[PBEsol+DMFT] MnCu2SiSe4 [I-42m]: largest persistent d-electron local moment in the paramagnet = 4.773 Bohr magnetons, largest instantaneous d-shell magnetic moment = 4.798 Bohr magnetons
[DFT (r2SCAN)] Ti4Ag3AuZn8 [I4/mmm]: calculated band gap = 0.00 eV
[rSCAN] Ba2SbBr [R-3m]: average electron effective mass = 0.42 mₑ
[DFT (r2SCAN)] AlGaSc6 [P-6m2]: DOS near EF (about ±0.2 eV) = 1.530 states/eV per atom
[DFT (r2SCAN)] CdMgLi2N2 [R3m]: cell volume per atom = 11.3 Å³/atom
[DFT (r2SCAN)] Zn3Mg2SSe4 [R3m], -3% isotropic strain within the (10-10) plane: hole effective mass mh* harmonically averaged over directions = 0.440 mₑ, strain-induced change in total energy = 14.46 meV/atom, average in-plane stress (σxx + σyy)/2 (tensile > 0) = -3.270 GPa
[rev-vdW-DF2] SnGa2Si3O11 [P1] (remark: doubtful): hole effective mass mh* harmonically averaged over directions = 6.359 mₑ
[rev-vdW-DF2] MoWSSe2Te [P3m1], -2% isotropic strain within the (0001) plane: strain-induced change in total energy = 12.17 meV/atom, average in-plane stress (σxx + σyy)/2 (tensile > 0) = -4.702 GPa
[DFT (r2SCAN)] SnVS2Se2 [P-3m1]: DOS near EF (about ±0.2 eV) = 0.287 states/eV per atom, spin polarisation of the electronic states near the Fermi level = 84.59 %, max. atomic spin moment ms = 1.389 Bohr magnetons
[MS2] GaSr2SiAs [P2_1/m] (remark: doubtful: the gap is so narrow that the bands may be crossed or inverted): calculated band gap = 0.10 eV
[MS2] SnGa2MgO6 [P-3m1]: hole effective mass mh* harmonically averaged over directions = 1.177 mₑ
[DFT (PBEsol)] ReCaF6 [R-3], -2.4% [0001] uniaxial strain: max. atomic spin moment ms = 2.348 Bohr magnetons, median energy of optical transitions = 10.73 eV
[DFT (LDA)] Rb2NaZnF6 [Fm-3m]: DOS near EF (about ±0.2 eV) = 0.855 states/eV per atom
[MACE-MPA-0 (machine-learned potential)] Ca7Bi3O2 [I4/mmm]: lowest Γ-point phonon frequency excluding acoustic modes (imaginary reported as negative) = 43.26 cm-1
[PET-OMat-S (machine-learned potential)] Au2Pd3Ti [Cmmm]: lowest Γ-point phonon frequency excluding acoustic modes (imaginary reported as negative) = 82.69 cm-1
[hybrid DFT (HSE06)] AcLaTl2Te3Se [C2/m], -1% biaxial strain in the (001) plane: average electron effective mass = 0.63 mₑ